DFT-r2SCAN gives amorphous In-Ga-Zn oxide (In:Ga:Zn = 1:1:4) (defect-free) (remark: such values missed their lab check; a learned potential made the glass) a mean size of the quadrupole coupling C_Q of ⁶⁷Zn (highest of 4 quenched samples) of 21.4 MHz, a scatter (1σ) of the mean size of the quadrupole coupling C_Q of ⁶⁷Zn (over 4 quenched samples) of 1.4 MHz, a mean size of the quadrupole coupling C_Q of ⁷¹Ga (mean over 4 quenched samples) of 15.0 MHz, a mean size of the quadrupole coupling C_Q of ⁷¹Ga (lowest of 4 quenched samples) of 13.8 MHz, a mean size of the quadrupole coupling C_Q of ⁷¹Ga (highest of 4 quenched samples) of 15.6 MHz and a scatter (1σ) of the mean size of the quadrupole coupling C_Q of ⁷¹Ga (over 4 quenched samples) of 0.8 MHz.